Crystal  System  Method  Remark  Result
a-InGaZnO (In:Ga:Zn = 1:3:2)  In atom (bonded to 5 O; 3.63 Å from the defect) at interstitial H (charge -1; as H on metal; nearest metals Zn at 1.6 Å, Ga at 1.8 Å, Zn at 2.8 Å, Zn at 2.9 Å and Ga at 2.9 Å)  r2SCAN meta-GGA  not checked against measurements; a learned potential made the glass; usually not the lowest form at this charge; without the cell's charged background, about 0.2 eV higher per unit of positive charge; with the core hole its sign may differ  initial-state In 1s binding-energy shift (relative to its element's mean in the defect-free film) -0.24 eV; initial-state In 1s binding-energy shift (relative to the same atom without the defect) -0.36 eV
amorphous InGaZnO4  In atom (with a share of the trapped electrons; neighbours O at 2.07 and 2.19 Å; nearest metal Zn at 2.67 Å; 1.97 Å from the defect) at an O vacancy holding one H (charge -1; as H on metal; the missing O was bonded to 3 In and 1 Zn; nearest metals Zn at 1.6 Å, In at 2.0 Å, In at 2.3 Å, In at 2.5 Å and Ga at 3.6 Å)  r2SCAN meta-GGA  not checked against measurements; a learned potential made the glass; metals trap two of the electrons, and in HSE06 such forms are almost never as stable as charge +1; without the cell's charged background, about 0.2 eV higher per unit of positive charge; with the core hole its sign may differ  initial-state In 1s binding-energy shift (relative to its element's mean in the defect-free film) 0.46 eV; initial-state In 1s binding-energy shift (relative to the same atom without the defect) 0.19 eV
a-InGaZnO (In:Ga:Zn = 5:1:3)  In atom (bonded to 5 O; to 6 O without the defect; 2.62 Å from the defect) at an O vacancy (charge +2; the missing O was bonded to 2 In and 2 Zn; nearest metals Zn at 2.3 Å, In at 2.6 Å, Zn at 2.8 Å, In at 2.8 Å and Ga at 3.1 Å)  r2SCAN meta-GGA  not checked against measurements; a learned potential made the glass; includes a lasting rearrangement of the glass; without the cell's charged background, about 0.2 eV higher per unit of positive charge; with the core hole its sign may differ  initial-state In 1s binding-energy shift (relative to its element's mean in the defect-free film) 0.07 eV; initial-state In 1s binding-energy shift (relative to the same atom without the defect) 0.28 eV
amorphous In-Ga-Zn oxide (In:Ga:Zn = 3:1:2)  In atom (neighbours O at 2.04, 2.09, 2.11, 2.17 and 2.23 Å; nearest metal Zn at 2.98 Å), defect-free, quenched sample 7  r2SCAN meta-GGA  not checked against measurements; a learned potential made the glass  initial-state In 1s binding-energy shift (relative to its element's mean in the defect-free film) 0.01 eV
In-Ga-O in the amorphous phase (In:Ga at. ratio 3:1)  In atom (bonded to 6 O; 3.46 Å from the defect) at interstitial H (charge -1; as H on metal; nearest metals In at 1.8 Å, In at 2.1 Å, In at 3.1 Å, In at 3.5 Å and In at 3.7 Å)  r2SCAN meta-GGA  not checked against measurements; a learned potential made the glass; usually not the lowest form at this charge; without the cell's charged background, about 0.2 eV higher per unit of positive charge; with the core hole its sign may differ  initial-state In 1s binding-energy shift (relative to its element's mean in the defect-free film) 0.35 eV; initial-state In 1s binding-energy shift (relative to the same atom without the defect) -0.09 eV
a-InGaZnO (In:Ga:Zn = 3:2:1)  In atom (with a share of the trapped electrons; neighbours O at 2.15, 2.22, 2.26, 2.27 and 2.30 Å; nearest metal In at 2.81 Å; 2.7 Å from the defect) at interstitial H (charge -1; as a hydroxyl; nearest metals Zn at 2.3 Å, Ga at 2.5 Å, In at 2.7 Å, In at 2.7 Å and In at 2.7 Å)  r2SCAN meta-GGA  not checked against measurements; a learned potential made the glass; it may ionize in a larger cell; metals trap two of the electrons, and in HSE06 such forms are almost never as stable as charge +1; includes a lasting rearrangement of the glass; without the cell's charged background, about 0.2 eV higher per unit of positive charge; with the core hole its sign may differ  initial-state In 1s binding-energy shift (relative to its element's mean in the defect-free film) 0.07 eV; initial-state In 1s binding-energy shift (relative to the same atom without the defect) 0.10 eV
a-InGaZnO (In:Ga:Zn = 3:1:1)  In atom (bonded to 6 O; 3.74 Å from the defect) at an O vacancy holding one H (charge +1; as H on metal; the missing O was bonded to 2 In and 2 Zn; nearest metals Zn at 2.0 Å, In at 2.1 Å, In at 2.4 Å, Zn at 2.6 Å and Zn at 3.1 Å)  r2SCAN meta-GGA  not checked against measurements; a learned potential made the glass; without the cell's charged background, about 0.2 eV higher per unit of positive charge; with the core hole its sign may differ  initial-state In 1s binding-energy shift (relative to its element's mean in the defect-free film) 0.30 eV; initial-state In 1s binding-energy shift (relative to the same atom without the defect) 0.08 eV
a-InGaZnO (In:Ga:Zn = 5:1:6)  In atom (with a share of the trapped electrons; neighbours O at 2.14, 2.27, 2.34 and 2.42 Å; nearest metal Zn at 2.84 Å; 1.57 Å from the defect) at an O vacancy holding one H (charge -1; as H on metal; the missing O was bonded to 2 In and 2 Zn; nearest metals In at 1.6 Å, In at 1.9 Å, In at 2.5 Å, Zn at 2.5 Å and Zn at 2.8 Å)  r2SCAN meta-GGA  not checked against measurements; a learned potential made the glass; it may ionize in a larger cell; metals trap two of the electrons, and in HSE06 such forms are almost never as stable as charge +1; includes a lasting rearrangement of the glass; without the cell's charged background, about 0.2 eV higher per unit of positive charge; with the core hole its sign may differ  initial-state In 1s binding-energy shift (relative to its element's mean in the defect-free film) 0.63 eV; initial-state In 1s binding-energy shift (relative to the same atom without the defect) 0.46 eV
In2O3 (amorphous)  In atom (bonded to 5 O and 1 H; to 6 O without the defect; 1.96 Å from the defect) at an O vacancy holding one H (charge -1; as H on metal; the missing O was bonded to 3 In; nearest metals In at 1.4 Å, In at 1.9 Å, In at 2.3 Å, In at 3.1 Å and In at 3.8 Å)  r2SCAN meta-GGA  not checked against measurements; a learned potential made the glass; metals trap two of the electrons, and in HSE06 such forms are almost never as stable as charge +1; without the cell's charged background, about 0.2 eV higher per unit of positive charge; with the core hole its sign may differ  initial-state In 1s binding-energy shift (relative to its element's mean in the defect-free film) 0.29 eV; initial-state In 1s binding-energy shift (relative to the same atom without the defect) 0.27 eV
amorphous In-Ga-Zn oxide (In:Ga:Zn = 10:1:1)  In atom (neighbours O at 2.07, 2.09, 2.12, 2.18 and 2.22 Å; nearest metal Zn at 3.30 Å; 2.28 Å from the defect) at an O vacancy (charge +2; the missing O was bonded to 3 In and 1 Zn; nearest metals Zn at 2.1 Å, In at 2.2 Å, In at 2.3 Å, In at 2.3 Å and Ga at 3.4 Å)  r2SCAN meta-GGA  not checked against measurements; a learned potential made the glass; without the cell's charged background, about 0.2 eV higher per unit of positive charge; with the core hole its sign may differ  initial-state In 1s binding-energy shift (relative to its element's mean in the defect-free film) 0.24 eV; initial-state In 1s binding-energy shift (relative to the same atom without the defect) 0.49 eV
a-InGaZnO (In:Ga:Zn = 1:3:6)  In atom (bonded to 5 O; 2.67 Å from the defect) at an O vacancy holding two H (charge +2; as one H on metal and a hydroxyl; the missing O was bonded to 1 Ga and 3 Zn; nearest metals Ga at 1.8 Å, Zn at 2.1 Å, Zn at 2.3 Å, Zn at 2.8 Å and Zn at 3.3 Å)  r2SCAN meta-GGA  not checked against measurements; a learned potential made the glass; the structure isn't a minimum in HSE06; without the cell's charged background, about 0.2 eV higher per unit of positive charge; with the core hole its sign may differ  initial-state In 1s binding-energy shift (relative to its element's mean in the defect-free film) 0.30 eV; initial-state In 1s binding-energy shift (relative to the same atom without the defect) 0.10 eV
In-Ga-O in the amorphous phase (In:Ga at. ratio 1:5)  In atom (bonded to 5 O; 3.74 Å from the defect) at interstitial H (charge -1; as H on metal; nearest metals Ga at 1.6 Å, In at 2.5 Å, Ga at 3.0 Å, Ga at 3.2 Å and Ga at 3.5 Å)  r2SCAN meta-GGA  not checked against measurements; a learned potential made the glass; usually not the lowest form at this charge; without the cell's charged background, about 0.2 eV higher per unit of positive charge; with the core hole its sign may differ  initial-state In 1s binding-energy shift (relative to its element's mean in the defect-free film) -0.21 eV; initial-state In 1s binding-energy shift (relative to the same atom without the defect) -0.10 eV
In-Zn-O in the amorphous phase (In:Zn at. ratio 1:2)  In atom (bonded to 4 O; to 6 O without the defect; 2.49 Å from the defect) at an O vacancy (charge +2; the missing O was bonded to 4 In; nearest metals In at 2.4 Å, In at 2.4 Å, In at 2.5 Å, In at 2.7 Å and Zn at 3.0 Å)  r2SCAN meta-GGA  not checked against measurements; a learned potential made the glass; the structure isn't a minimum in HSE06; without the cell's charged background, about 0.2 eV higher per unit of positive charge; with the core hole its sign may differ  initial-state In 1s binding-energy shift (relative to its element's mean in the defect-free film) 0.17 eV; initial-state In 1s binding-energy shift (relative to the same atom without the defect) 0.14 eV
a-InGaZnO (In:Ga:Zn = 4:1:1)  In atom (bonded to 5 O; 3.91 Å from the defect) at an O vacancy holding two H (charge +2; as one H on metal and a hydroxyl; the missing O was bonded to 3 In and 1 Zn; nearest metals Zn at 1.9 Å, In at 2.1 Å, In at 2.2 Å, In at 2.4 Å and In at 3.6 Å)  r2SCAN meta-GGA  not checked against measurements; a learned potential made the glass; without the cell's charged background, about 0.2 eV higher per unit of positive charge; with the core hole its sign may differ  initial-state In 1s binding-energy shift (relative to its element's mean in the defect-free film) 0.32 eV; initial-state In 1s binding-energy shift (relative to the same atom without the defect) -0.01 eV
In-Zn-O in the amorphous phase (In:Zn at. ratio 1:1)  In atom (bonded to 4 O; to 6 O without the defect; 2.73 Å from the defect) at interstitial H (charge +1; as a hydroxyl; nearest metals In at 2.6 Å, In at 2.6 Å, In at 2.7 Å, In at 2.8 Å and In at 2.8 Å)  r2SCAN meta-GGA  not checked against measurements; a learned potential made the glass; includes a lasting rearrangement of the glass; without the cell's charged background, about 0.2 eV higher per unit of positive charge; with the core hole its sign may differ  initial-state In 1s binding-energy shift (relative to its element's mean in the defect-free film) 0.45 eV; initial-state In 1s binding-energy shift (relative to the same atom without the defect) -0.23 eV
a-InGaZnO (In:Ga:Zn = 1:4:1)  In atom (bonded to 5 O; 3.88 Å from the defect) at an O vacancy holding one H (charge +1; as H on metal; the missing O was bonded to 3 Ga; nearest metals Ga at 1.8 Å, Ga at 2.0 Å, Ga at 2.2 Å, Ga at 3.1 Å and Zn at 3.1 Å)  r2SCAN meta-GGA  not checked against measurements; a learned potential made the glass; without the cell's charged background, about 0.2 eV higher per unit of positive charge; with the core hole its sign may differ  initial-state In 1s binding-energy shift (relative to its element's mean in the defect-free film) 0.38 eV; initial-state In 1s binding-energy shift (relative to the same atom without the defect) 0.16 eV
a-InGaZnO (In:Ga:Zn = 1:2:1)  In atom (bonded to 6 O; 2.68 Å from the defect) at interstitial H (charge +1; as a hydroxyl; nearest metals Ga at 2.4 Å, In at 2.6 Å, In at 2.7 Å, In at 2.9 Å and In at 3.0 Å)  r2SCAN meta-GGA  not checked against measurements; a learned potential made the glass; without the cell's charged background, about 0.2 eV higher per unit of positive charge; with the core hole its sign may differ  initial-state In 1s binding-energy shift (relative to its element's mean in the defect-free film) -0.36 eV; initial-state In 1s binding-energy shift (relative to the same atom without the defect) 0.09 eV
a-InGaZnO (In:Ga:Zn = 2:1:1)  In atom (bonded to 5 O; 2.43 Å from the defect) at interstitial H (charge +1; as a hydroxyl; nearest metals In at 2.4 Å, In at 2.5 Å, Ga at 2.6 Å, In at 2.8 Å and In at 3.0 Å)  r2SCAN meta-GGA  not checked against measurements; a learned potential made the glass; without the cell's charged background, about 0.2 eV higher per unit of positive charge; with the core hole its sign may differ  initial-state In 1s binding-energy shift (relative to its element's mean in the defect-free film) 0.17 eV; initial-state In 1s binding-energy shift (relative to the same atom without the defect) 0.38 eV
amorphous In-Ga-Zn oxide (In:Ga:Zn = 2:1:2)  In atom (neighbours O at 2.12, 2.13, 2.16, 2.22, 2.24 and 2.35 Å; nearest metal Ga at 3.14 Å), defect-free, quenched sample 2  r2SCAN meta-GGA  not checked against measurements; a learned potential made the glass  initial-state In 1s binding-energy shift (relative to its element's mean in the defect-free film) 0.09 eV
a-InGaZnO (In:Ga:Zn = 4:2:3)  In atom (bonded to 5 O; to 6 O without the defect; 2.98 Å from the defect) at interstitial H (charge -1; as a hydroxyl; nearest metals Zn at 2.3 Å, Zn at 2.5 Å, Zn at 2.7 Å, In at 2.7 Å and In at 2.8 Å)  r2SCAN meta-GGA  not checked against measurements; a learned potential made the glass; it may ionize in a larger cell; metals trap two of the electrons, and in HSE06 such forms are almost never as stable as charge +1; without the cell's charged background, about 0.2 eV higher per unit of positive charge; with the core hole its sign may differ  initial-state In 1s binding-energy shift (relative to its element's mean in the defect-free film) 0.42 eV; initial-state In 1s binding-energy shift (relative to the same atom without the defect) 0.04 eV
In-Zn-O in the amorphous phase (In:Zn at. ratio 1:3)  In atom (bonded to 5 O; 2.66 Å from the defect) at interstitial H (charge -1; as a hydroxyl; nearest metals In at 2.3 Å, Zn at 2.4 Å, Zn at 2.6 Å, In at 2.7 Å and Zn at 2.7 Å)  r2SCAN meta-GGA  not checked against measurements; a learned potential made the glass; it may ionize in a larger cell; metals trap two of the electrons, and in HSE06 such forms are almost never as stable as charge +1; without the cell's charged background, about 0.2 eV higher per unit of positive charge; with the core hole its sign may differ  initial-state In 1s binding-energy shift (relative to its element's mean in the defect-free film) 0.28 eV; initial-state In 1s binding-energy shift (relative to the same atom without the defect) 0.32 eV
a-InGaZnO (In:Ga:Zn = 2:1:3)  In atom (bonded to 5 O; to 6 O without the defect; 2.38 Å from the defect) at an O vacancy (charge +2; the missing O was bonded to 1 In and 2 Zn; nearest metals Zn at 2.2 Å, Zn at 2.3 Å, In at 2.4 Å, Zn at 3.1 Å and In at 3.1 Å)  r2SCAN meta-GGA  not checked against measurements; a learned potential made the glass; without the cell's charged background, about 0.2 eV higher per unit of positive charge; with the core hole its sign may differ  initial-state In 1s binding-energy shift (relative to its element's mean in the defect-free film) 0.52 eV; initial-state In 1s binding-energy shift (relative to the same atom without the defect) 0.24 eV